First-principles data

Within r2SCAN meta-GGA, an O atom (bonded to 1 In and 3 Zn; 2.80 Å from the defect) at an O vacancy holding one H (charge +1; as H on metal; the missing O was bonded to 1 In and 3 Zn; nearest metals Zn at 1.7 Å, Zn at 1.9 Å, In at 2.2 Å, Zn at 2.5 Å and Ga at 3.6 Å) in amorphous In-Ga-Zn-O (In:Ga:Zn = 1:1:4) (remark: such values missed their lab check; a learned potential made the glass) is found to have a C_Q (e²qQ/h) of ¹⁷O of -1.29 MHz and a quadrupolar asymmetry of 0.23. SiClOC(CH₃)(CHC(CH₃)(O))* → SiOC(CH₃)(CHC(CH₃)(O))* + Cl* on Ni/Si-terminated NiSi(111) was studied in rev-vdW-DF2 (remark: this method missed its lab check), where its activation energy (Ea) relative to the adsorbed reactant state equals 0.69 eV.